Simulation summary

PBEsol on r²SCAN geometries run on chlorinated monoclinic HfO2(-111) with 2.3 terminal and 6.9 bridging Cl per nm², recoil ejection of Cl from the surface, PKA: Cl with 3 Cl–Hf bonds to the surface, depth from topmost atom: 0.47 Å, direction: outward normal, cell: 1.31 nm², temperature: 0 K (remark: not checked against measurements) finished: unrelaxed removal energy of neutral Cl (all atoms fixed) = 5.19 eV